DFT results

compound, system, theory, result
gaseous TeCl(NCO), name: chloro(isocyanato)tellurium, ωB97M-V//ωB97X-D3(BJ), change in the cation's energy on relaxing from the neutral's geometry -0.15 eV; change in the anion's energy on relaxing from the neutral's geometry -1.59 eV
gaseous Y(vinyl)Cl2, name: dichloro(vinyl)yttrium, ωB97M-V//ωB97X-D3(BJ), change in the cation's energy on relaxing from the neutral's geometry (the cation is rearranged) -1.21 eV; change in the anion's energy on relaxing from the neutral's geometry -0.26 eV
gaseous TiCl4(NMe3), name: tetrachloro(trimethylamine)titanium, ωB97M-V//ωB97X-D3(BJ), change in the cation's energy on relaxing from the neutral's geometry (the cation is in loosely held pieces) -2.15 eV; change in the anion's energy on relaxing from the neutral's geometry -0.52 eV
gaseous W(O)Me, name: methyloxotungsten, ωB97M-V//ωB97X-D3(BJ), change in the cation's energy on relaxing from the neutral's geometry -0.49 eV; change in the anion's energy on relaxing from the neutral's geometry -0.01 eV